Simulation summary

We ran DD-r2SCAN on the point defect Y$_{\mathrm{In}}$ in indium phosphide (InP) (lowest-energy structure taken separately for each charge) and found that its relaxation volume (charge 0) is 11.4 Å³, its slope of the formation energy with tensile biaxial strain in the (001) plane (charge 0) is -46 meV/% and its slope of the formation energy with tensile strain under uniaxial stress along [110] (charge 0) is -23 meV/%.
When B on Si's site next to vanadium (V, which isn't a vacancy) on Si's site in 4H-SiC [P63mc] (in its lowest form at each charge) is calculated with HSE06 (remark: the pair may not be bound; not checked against measurements), the relaxation volume (charge -2, Fermi level at the valence band top) is 0.0 Å³, the relaxation volume (charge -2, Fermi level at the conduction band bottom) is -0.7 Å³, the slope of the formation energy with tensile biaxial strain in the (001) plane (charge -2, Fermi level at the valence band top) is 32 meV/%, the slope of the formation energy with tensile strain under uniaxial stress along [100] (charge -2, Fermi level at the valence band top, minimum over orientations) is 12 meV/% and the slope of the formation energy with tensile strain under uniaxial stress along [100] (charge -2, Fermi level at the valence band top, maximum over orientations) is 14 meV/%.
When the (Si$_{\mathrm{Hf}}$–Ti$_{\mathrm{Hf}}$) defect complex in HfSiO$_{4}$ [I4$_{1}$/amd] (lowest-energy structure taken separately for each charge) is calculated with DD-r2SCAN (remark: not checked against measurements), the relaxation volume (charge 0) is -15.1 Å³, the slope of the formation energy with tensile biaxial strain in the (001) plane (charge 0) is 507 meV/%, the slope of the formation energy with tensile strain under uniaxial stress along [100] (charge 0, minimum over orientations) is 207 meV/% and the slope of the formation energy with tensile strain under uniaxial stress along [100] (charge 0, maximum over orientations) is 274 meV/%.
We ran HSE06 on In on Zn's site next to a vacancy of O in wurtzite ZnO [P63mc] (in its lowest form at each charge) (remark: not checked against measurements) and found that its relaxation volume (charge +1, Fermi level at the valence band top) is 3.3 Å³, its relaxation volume (charge +1, Fermi level at the conduction band bottom) is 5.9 Å³, its slope of the formation energy with tensile biaxial strain in the (001) plane (charge +1, Fermi level at the valence band top) is -37 meV/%, its slope of the formation energy with tensile strain under uniaxial stress along [100] (charge +1, Fermi level at the valence band top, minimum over orientations) is -16 meV/% and its slope of the formation energy with tensile strain under uniaxial stress along [100] (charge +1, Fermi level at the valence band top, maximum over orientations) is -8 meV/%.
We ran DD-r2SCAN on the (Sr$_{\mathrm{Hf}}$–W$_{\mathrm{Hf}}$) defect complex in monoclinic HfO$_{2}$ [P2$_{1}$/c] (lowest-energy structure taken separately for each charge) (remark: not checked against measurements) and found that its relaxation volume (charge -1, Fermi level at the valence band top) is 8.4 Å³ and its relaxation volume (charge -1, Fermi level at the conduction band bottom) is 7.1 Å³.
We ran DD-r2SCAN on C on Al's site next to Si on Al's site in alpha-Al2O3 [R-3c] (in its lowest form at each charge) (remark: not checked against measurements) and found that its relaxation volume (charge 0) is -3.3 Å³, its slope of the formation energy with tensile biaxial strain in the (001) plane (charge 0) is 179 meV/% and its slope of the formation energy with tensile strain under uniaxial stress along [100] (charge 0) is 63 meV/%.
When the (Ga$_{\mathrm{Zr}}$–N$_{\mathrm{O}}$) defect complex in baddeleyite (ZrO$_{2}$) (lowest-energy structure taken separately for each charge) is calculated with r²SCAN (remark: not checked against measurements), the relaxation volume (charge +2, Fermi level at the valence band top) is 1.8 Å³, the relaxation volume (charge +2, Fermi level at the conduction band bottom) is 2.0 Å³, the slope of the formation energy with tensile biaxial strain in the (001) plane (charge +2, Fermi level at the valence band top) is -79 meV/% and the slope of the formation energy with tensile strain under uniaxial stress along [100] (charge +2, Fermi level at the valence band top) is -39 meV/%.
We ran PBEsol on interstitial Sb in MgO [Fm-3m] (in the lowest form on its migration path) (remark: not checked against measurements) and found that its relaxation volume (charge -1, Fermi level at the valence band top) is 52.7 Å³ and its relaxation volume (charge -1, Fermi level at the conduction band bottom) is 43.0 Å³.